Task: estimate the r2SCAN+rVV10 result for Rb3VTe2Se2 (space group Fmm2).
Answer: number of electrons in occupied 5p states per Te atom 4.8, Te 5p-band center vs. VBM (occupied states) -1.18 eV, number of electrons in occupied 4p states per Se atom 4.8 and Se 4p-band center vs. VBM (occupied states) -1.73 eV

Q: What does r2SCAN give for Na3Sr2TaS6 (space group C2/m)?
A: The number of electrons in occupied 5d states per Ta atom is 3.4, the number of electrons in occupied 3p states per S atom is 5.1 and the S 3p-band center vs. VBM (occupied states) is -1.52 eV.

Task: estimate the r2SCAN+U result for perovskite CeScO3.
Answer: number of electrons in occupied 5d states per Ce atom 1.2, Ce 5d-band center vs. VBM (occupied states) -4.71 eV, number of electrons in occupied 4f states per Ce atom 1.2, Ce 4f-band center vs. VBM (occupied states) -0.37 eV, number of electrons in occupied 3d states per Sc atom 1.2 and Sc 3d-band center vs. VBM (occupied states) -4.69 eV

Task: estimate the r2SCAN result for Li2LaTa2O7 (lithium lanthanum tantalum oxide) (space group I4/mmm).
Answer: number of electrons in occupied 2p states per O atom 5.0 and EF-referenced center of mass of the occupied O 2p partial DOS -6.67 eV

Q: What does r2SCAN give for LaRu2Ga3 intermetallic (space group Cmcm)?
A: The number of electrons in occupied 4s states per Ga atom is 1.0, the EF-referenced center of mass of the occupied Ga 4s partial DOS is -6.83 eV, the number of electrons in occupied 4p states per Ga atom is 2.0 and the EF-referenced center of mass of the occupied Ga 4p partial DOS is -3.08 eV.

Q: What does r2SCAN give for Sr2Pt4AgAs3 (space group P-4m2)?
A: The number of electrons in occupied 4p states per As atom is 3.8 and the EF-referenced center of mass of the occupied As 4p partial DOS is -4.32 eV.

Q: What does r2SCAN give for Ca3Cu2Ga4 intermetallic (space group C2/m)?
A: The number of electrons in occupied 3d states per Cu atom is 9.8, the EF-referenced center of mass of the occupied Cu 3d partial DOS is -2.91 eV, the number of electrons in occupied 4s states per Ga atom is 1.4, the EF-referenced center of mass of the occupied Ga 4s partial DOS is -6.15 eV, the number of electrons in occupied 4p states per Ga atom is 2.7 and the EF-referenced center of mass of the occupied Ga 4p partial DOS is -2.08 eV.

Q: What does r2SCAN give for Ba2Cu3AlGe4 (barium copper aluminum germanide) (space group P-4m2)?
A: The number of electrons in occupied 4s states per Ge atom is 1.6, the EF-referenced center of mass of the occupied Ge 4s partial DOS is -8.24 eV, the number of electrons in occupied 4p states per Ge atom is 3.4 and the EF-referenced center of mass of the occupied Ge 4p partial DOS is -2.60 eV.